Simulation summary

Crystal, Case, Functional, Remark, Overall reaction energy per atom removed [eV]
amorphous Al2O3 with 7.2 F per nm², "reaction Al* + 3 F* + Ga(NMe2)3(g) → Al vacancy + AlF2(NMe2)(g) + GaF(NMe2)2(g) at a top Al atom (originally bonded to 2 O and 2 F), 1.11 nm² cell", rev-vdW-DF2//r²SCAN+rVV10, "r2SCAN+rVV10 missed its lab check on which materials etch; one patch of a glass that a learned potential made; the surface is metastable, as it has a lower form", 2.91